{"compound": "Bi₃Ni₃Ti₂", "space_group": "No. 129", "method": "r²SCAN+rVV10", "volume per atom [Å3/atom]": 20.1}
{"compound": "Mn₃Nb₃GeSiB", "space_group": "No. 174", "method": "DFT (PBEsol)", "volume per atom [Å3/atom]": 12.8}